Computed values

With r2SCAN+D3(BJ), we obtain for a sheet of Hf3VS4Se4 (Pm) (2 layers) a mean distance to the nearest neighbour of 2.522 Å, a height between the outermost atoms of 9.186 Å and a mean spacing of the layers of 6.022 Å.
Calculations on a (11-20)-oriented CdZn2S2Te surface (P3m1, no. 156) (4.1 Å film) with DFT-HSE06 yield a mean distance to the nearest neighbour of 2.353 Å, a distance between the film's outermost nuclei of 2.833 Å and a shortest distance between two atoms of 2.260 Å.
With DFT-PBEsol, we obtain for a (10-10)-oriented GdCd3 surface (P6_3/mmc, no. 194) (11.4 Å film) a mean distance to the nearest neighbour of 3.006 Å, a distance between the film's outermost nuclei of 9.062 Å and a shortest distance between two atoms of 2.959 Å.
Calculations on a (001)-oriented Pd2Cu surface (I4/mmm, no. 139) (11.0 Å film) with DFT-r2SCAN yield a mean distance to the nearest neighbour of 2.606 Å, a distance between the film's outermost nuclei of 9.040 Å and a shortest distance between two atoms of 2.598 Å.
With DFT-r2SCAN, we obtain for a (010)-oriented ordered Rb0.5K0.5Au surface (Amm2, no. 38) (7.0 Å film) a mean distance to the nearest neighbour of 3.054 Å, a distance between the film's outermost nuclei of 4.682 Å and a shortest distance between two atoms of 2.733 Å.
Calculations on a (010)-oriented Sc5As4Se surface (Immm, no. 71) (10.8 Å film) with DFT-r2SCAN yield a mean distance to the nearest neighbour of 2.671 Å, a distance between the film's outermost nuclei of 8.483 Å and a shortest distance between two atoms of 2.605 Å.
With HSE06+D3, we obtain for a sheet of Te2As2Se (R-3m) (1 layer) a mean distance to the nearest neighbour of 2.779 Å, a height between the outermost atoms of 6.548 Å and a lattice constant a of 3.916 Å.
With DFT-r2SCAN, we obtain for the (010) surface of Pb5SSe2Te2 (C2/m) (6.6 Å film) a mean distance to the nearest neighbour of 2.891 Å, a distance between the film's outermost nuclei of 4.606 Å and a shortest distance between two atoms of 2.667 Å.
Calculations on a (11-20)-oriented La2PTe surface (R3m, no. 160) (17.0 Å film) with DFT-r2SCAN yield a mean distance to the nearest neighbour of 2.979 Å, a distance between the film's outermost nuclei of 15.41 Å and a shortest distance between two atoms of 2.801 Å.
Calculations on a (100)-oriented TaPd3 surface (Pmmn, no. 59) (11.3 Å film) with DFT-r2SCAN yield a mean distance to the nearest neighbour of 2.680 Å, a distance between the film's outermost nuclei of 9.230 Å and a shortest distance between two atoms of 2.605 Å.
With DFT-HSE06, we obtain for a (10-10)-oriented manganese selenide surface (P6_3mc, no. 186) (7.2 Å film) (remark: not the ground state) a mean distance to the nearest neighbour of 2.494 Å, a distance between the film's outermost nuclei of 5.278 Å and a shortest distance between two atoms of 2.453 Å.
With DFT-PBEsol, we obtain for a (010)-oriented Fe2Co2Al7 surface (C2/m, no. 12) (7.4 Å film) a mean distance to the nearest neighbour of 2.354 Å, a distance between the film's outermost nuclei of 6.379 Å and a shortest distance between two atoms of 2.290 Å.
Calculations on a (001)-oriented Sc3Te4 surface (C2/m, no. 12) (6.3 Å film) with DFT-r2SCAN yield a mean distance to the nearest neighbour of 2.722 Å, a distance between the film's outermost nuclei of 5.542 Å and a shortest distance between two atoms of 2.633 Å.
Calculations on a (10-10)-oriented Fe3Al2Si surface (P6_3/mmc, no. 194) (8.3 Å film) with DFT-r2SCAN yield a mean distance to the nearest neighbour of 2.436 Å, a distance between the film's outermost nuclei of 7.010 Å and a shortest distance between two atoms of 2.275 Å.
With DFT-r2SCAN, we obtain for a (110)-oriented HfPtCuIn surface (F-43m, no. 216) (9.1 Å film) a mean distance to the nearest neighbour of 2.715 Å, a distance between the film's outermost nuclei of 7.200 Å and a shortest distance between two atoms of 2.671 Å.
Calculations on a (100)-oriented TaPd8 surface (I4/mmm, no. 139) (4.1 Å film) with DFT-r2SCAN yield a mean distance to the nearest neighbour of 2.653 Å, a distance between the film's outermost nuclei of 2.638 Å and a shortest distance between two atoms of 2.591 Å.
With r2SCAN+D3(BJ), we obtain for a 2D sheet of 1T-tantalum disulfide (3 layers) a mean distance to the nearest neighbour of 2.466 Å, a height between the outermost atoms of 14.91 Å and a mean spacing of the layers of 5.936 Å.
With DFT-r2SCAN, we obtain for the (110) surface of WRh (P4/mmm) (11.6 Å film) a mean distance to the nearest neighbour of 2.667 Å, a distance between the film's outermost nuclei of 9.550 Å and a shortest distance between two atoms of 2.615 Å.
Calculations on a (100) film of WCo2Ni (about 9 Å thick ({110} on the underlying tetragonal axes), with Ir for the outermost Co) with DFT-PBEsol yield a mean distance to the nearest neighbour of 2.491 Å, a height between the outermost atoms of 7.392 Å and a distance from a replaced site to the nearest atom of the rest of the film of 2.485 Å.
With DFT-r2SCAN, we obtain for a (110)-oriented Sc4Zr5 surface (I4/mmm, no. 139) (13.5 Å film) a mean distance to the nearest neighbour of 3.082 Å, a distance between the film's outermost nuclei of 11.24 Å and a shortest distance between two atoms of 2.987 Å.
Calculations on a (11-20)-oriented calcium nitride chloride surface (P6_3/mmc, no. 194) (3.6 Å film) with DFT-HSE06 yield a mean distance to the nearest neighbour of 2.360 Å, a distance between the film's outermost nuclei of 2.215 Å and a shortest distance between two atoms of 2.192 Å.
Calculations on a (11-20)-oriented YNi4ZnSn2 surface (R-3m, no. 166) (6.3 Å film) with DFT-r2SCAN yield a mean distance to the nearest neighbour of 2.495 Å, a distance between the film's outermost nuclei of 4.521 Å and a shortest distance between two atoms of 2.373 Å.
Calculations on a (110)-oriented Ni4Zn surface (I4/m, no. 87) (11.8 Å film) with DFT-r2SCAN yield a mean distance to the nearest neighbour of 2.415 Å, a distance between the film's outermost nuclei of 10.74 Å and a shortest distance between two atoms of 2.353 Å.
With DFT-r2SCAN, we obtain for the (11-20) surface of ScAuIn (P-6m2) (7.0 Å film) a mean distance to the nearest neighbour of 2.791 Å, a distance between the film's outermost nuclei of 5.401 Å and a shortest distance between two atoms of 2.687 Å.
With DFT-PBEsol, we obtain for a (110)-oriented HfCrRuAl surface (F-43m, no. 216) (6.6 Å film) a mean distance to the nearest neighbour of 2.612 Å, a distance between the film's outermost nuclei of 4.440 Å and a shortest distance between two atoms of 2.545 Å.
Calculations on a (11-20) surface slab of KZrTe2 (about 8 Å thick (on the ordered crystal's own axes), with Cs for the outermost K) with DFT-PBEsol yield a mean distance to the nearest neighbour of 2.978 Å, a height between the outermost atoms of 7.695 Å and a distance from a replaced site to the nearest atom of the rest of the film of 3.740 Å.
With DFT-PBEsol, we obtain for a (100)-oriented MgAuBiTe3 surface (P2_1/m, no. 11) (8.4 Å film) a mean distance to the nearest neighbour of 2.796 Å, a distance between the film's outermost nuclei of 7.481 Å and a shortest distance between two atoms of 2.699 Å.
Calculations on a (010)-oriented Pb3SnS4 surface (P2_1/m, no. 11) (6.2 Å film) with DFT-HSE06 yield a mean distance to the nearest neighbour of 2.596 Å, a distance between the film's outermost nuclei of 3.976 Å and a shortest distance between two atoms of 2.382 Å.
Calculations on a (11-20)-oriented Mo2CoNi2Si4 surface (P-3m1, no. 164) (7.5 Å film) with DFT-r2SCAN yield a mean distance to the nearest neighbour of 2.299 Å, a distance between the film's outermost nuclei of 5.821 Å and a shortest distance between two atoms of 2.236 Å.
With r2SCAN+D3(BJ), we obtain for a 2D sheet of uranyl metaborate (C2/c, no. 15) (2 layers) a mean distance to the nearest neighbour of 1.482 Å, a height between the outermost atoms of 7.843 Å and a mean spacing of the layers of 4.378 Å.
With r2SCAN+rVV10, we obtain for a sheet of CoSeBr (C2/m) (1 layer) a mean distance to the nearest neighbour of 2.369 Å, a height between the outermost atoms of 2.823 Å, a lattice constant a of 3.427 Å and a lattice constant b of 6.134 Å.
With DFT-HSE06, we obtain for a (100)-oriented Mg2Cd3Se2Te3 surface (Imm2, no. 44) (4.5 Å film) a mean distance to the nearest neighbour of 2.638 Å, a distance between the film's outermost nuclei of 2.989 Å and a shortest distance between two atoms of 2.555 Å.